First-principles data

| Crystal | System | Theory | Remark | Log10 of the gas pressure in bar (25 °C) | Log10 of the gas pressure in bar (100 °C) | Log10 of the gas pressure in bar (400 °C) |
|---|---|---|---|---|---|---|
| an extra N atom in amorphous TiN | mean over cells, most stable site half filled in equilibrium with ideal N2 gas | RPBE on rescaled r2SCAN geometries | not checked against measurements; a most stable site has a host atom moved to another place, and a lower one may have been missed; a learned potential made the glass | -46.4 | -35.3 | -15.6 |